Simulation summary

interstitial H in the GeO2/Ge(110) interface region, within amorphous GeO2, 0.9 Å off interface 2, attached to 1 O in charge state q = +1, to 1 O in charge state q = -1 by HSE06 (remark: one site in one model; one charge is only metastable; the H stays a proton, with its electrons on the stack's own atoms; this method missed its lab check) => E(+1/0) − E_V, with E_V of Ge 0.79 eV, distance of the (+1/0) trap level below E_C of Ge -0.12 eV, Fermi level above the amorphous GeO2 VBM at which charge states +1 and 0 have equal formation energy 4.18 eV, E_CBM(a-GeO2) − ε(+1/0) 1.01 eV